Calculated properties

AgAl7 (space group P4/mmm), neutral Al vacancy (site 4 of 4), supercell size: 32 atoms; DFT (r2SCAN); mean outward NN displacement Δr around the defect -0.042 Å; maximum host-atom displacement 0.058 Å
Si7C3 (space group I-4m2), neutral Si vacancy (site 2 of 4), supercell size: 50 atoms; DFT (r2SCAN); mean outward NN displacement Δr around the defect -0.344 Å; maximum host-atom displacement 0.482 Å
MgNi4P2 (space group P4_2/mnm), neutral Ni on the Mg site, supercell size: 28 atoms; DFT (r2SCAN); mean outward NN displacement Δr around the defect -0.027 Å; maximum host-atom displacement 0.223 Å
BaO6Br2 (space group C2/c), neutral Ba vacancy, supercell size: 36 atoms; DFT (r2SCAN); mean outward NN displacement Δr around the defect 0.109 Å; maximum host-atom displacement 0.353 Å
YRhF6 (space group R-3), neutral Rh-on-Y antisite, 32-atom cell; DFT (r2SCAN); mean outward NN displacement Δr around the defect -0.137 Å; maximum host-atom displacement 0.173 Å
La4As2SbBi (space group P2/m), neutral La vacancy (next to 3 As, 2 Bi and 1 Sb), supercell size: 32 atoms; DFT (r2SCAN); mean outward NN displacement Δr around the defect -0.002 Å; maximum host-atom displacement 0.261 Å
SrIr2In2 (space group P4/nmm), neutral Ir vacancy (4-fold site), supercell size: 30 atoms; DFT (r2SCAN); mean outward NN displacement Δr around the defect -0.142 Å; maximum host-atom displacement 0.193 Å
Sr2MgAu3Al4 (space group P-4m2), neutral Au vacancy (4-fold site), supercell size: 30 atoms; DFT (r2SCAN); mean outward NN displacement Δr around the defect 0.212 Å; maximum host-atom displacement 0.238 Å
CoCN2 (space group P6_3/mmc), neutral C vacancy, supercell size: 32 atoms; DFT (r2SCAN); mean outward NN displacement Δr around the defect 0.212 Å; maximum host-atom displacement 0.212 Å
SrB2PbO6 (space group R-3), neutral O vacancy, supercell size: 40 atoms; DFT (r2SCAN); mean outward NN displacement Δr around the defect 0.269 Å; maximum host-atom displacement 0.643 Å
LaZnGa3 (space group P-1), neutral La-on-Zn antisite, 30-atom cell; DFT (r2SCAN); mean outward NN displacement Δr around the defect 0.274 Å; maximum host-atom displacement 1.013 Å
In3PAs2 (space group P2_1), neutral In vacancy (site 2 of 3), supercell size: 24 atoms; DFT (r2SCAN); mean outward NN displacement Δr around the defect -0.165 Å; maximum host-atom displacement 0.280 Å
Hf4NbN4 (space group I4/m), neutral Nb vacancy, supercell size: 36 atoms; DFT (r2SCAN); mean outward NN displacement Δr around the defect 0.037 Å; maximum host-atom displacement 0.072 Å
Hf5ZrRu6 (space group Cmmm), neutral Zr on the Hf site (site 3 of 3), supercell size: 36 atoms; DFT (r2SCAN); mean outward NN displacement Δr around the defect 0.007 Å; maximum host-atom displacement 0.007 Å
Cd4Hg2Se5Te (space group Cm), neutral Cd vacancy (site 2 of 4), 36-atom cell; DFT (r2SCAN); mean outward NN displacement Δr around the defect -0.171 Å; maximum host-atom displacement 0.257 Å
MoBr4 (space group C2/m), neutral Br vacancy (site 2 of 3), 30-atom cell; r2SCAN+rVV10; mean outward NN displacement Δr around the defect 0.225 Å; maximum host-atom displacement 0.261 Å
HfZrC2 (space group P-3m1), neutral C vacancy (next to 6 Zr), 36-atom cell; DFT (r2SCAN); mean outward NN displacement Δr around the defect 0.108 Å; maximum host-atom displacement 0.108 Å
LaYAuSi3 (space group Fmmm), neutral Y vacancy, 24-atom cell; DFT (r2SCAN); mean outward NN displacement Δr around the defect 0.017 Å; maximum host-atom displacement 0.051 Å
CdHgZn3Te5 (space group Cm), neutral Te vacancy (site 2 of 5), supercell size: 30 atoms; hybrid DFT (HSE06); mean outward NN displacement Δr around the defect -0.012 Å; maximum host-atom displacement 2.035 Å
Li4NbFe3O12 (space group P2), neutral Fe on the Li site (site 4 of 4), supercell size: 40 atoms; DFT (r2SCAN) (remark: not the ground state); mean outward NN displacement Δr around the defect -0.081 Å; maximum host-atom displacement 0.152 Å
Hf2TiGeO8 (space group P2/m), neutral O vacancy (next to 2 Ge and 1 Hf), supercell size: 24 atoms; hybrid DFT (HSE06); mean outward NN displacement Δr around the defect 0.040 Å; maximum host-atom displacement 0.151 Å
MgCd2SSe2 (space group Immm), neutral Mg vacancy, supercell size: 30 atoms; DFT (r2SCAN); mean outward NN displacement Δr around the defect 0.171 Å; maximum host-atom displacement 0.270 Å
GeSi3C3Sn (space group C2), neutral Si-on-Sn antisite, 32-atom cell; hybrid DFT (HSE06); mean outward NN displacement Δr around the defect -0.219 Å; maximum host-atom displacement 0.262 Å
Mn2Au3Al (space group P4mm), neutral Al vacancy, supercell size: 24 atoms; DFT (r2SCAN); mean outward NN displacement Δr around the defect -0.044 Å; maximum host-atom displacement 0.189 Å
Si6C5Ge (space group C222), neutral Si vacancy (4-fold site), supercell size: 48 atoms; DFT (r2SCAN); mean outward NN displacement Δr around the defect 0.310 Å; maximum host-atom displacement 0.355 Å
antifluorite K2Po, neutral Po vacancy, supercell size: 24 atoms; DFT (r2SCAN); mean outward NN displacement Δr around the defect 0.038 Å; maximum host-atom displacement 0.038 Å
InGa4Al3N8 (space group P3m1), neutral Al vacancy (site 1 of 3), 48-atom cell; DFT (r2SCAN); mean outward NN displacement Δr around the defect 0.291 Å; maximum host-atom displacement 0.314 Å
SrBe2PAs (space group I4mm), neutral As vacancy, supercell size: 25 atoms; DFT (r2SCAN); mean outward NN displacement Δr around the defect -0.052 Å; maximum host-atom displacement 0.116 Å
AlBN2 (space group P-4m2), neutral N vacancy (next to 4 B), supercell size: 32 atoms; DFT (r2SCAN); mean outward NN displacement Δr around the defect 0.214 Å; maximum host-atom displacement 0.215 Å
FeIr3Zn2 (space group Cmmm), neutral Zn on the Fe site, supercell size: 36 atoms; DFT (r2SCAN); mean outward NN displacement Δr around the defect 0.017 Å; maximum host-atom displacement 0.025 Å
MoPd4 (space group R-3m), neutral Pd-on-Mo antisite, 35-atom cell; DFT (r2SCAN); mean outward NN displacement Δr around the defect 0.019 Å; maximum host-atom displacement 0.071 Å
Mg2RhIn3 (space group Pmma), neutral In vacancy (8-fold site), supercell size: 24 atoms; DFT (r2SCAN); mean outward NN displacement Δr around the defect -0.135 Å; maximum host-atom displacement 0.352 Å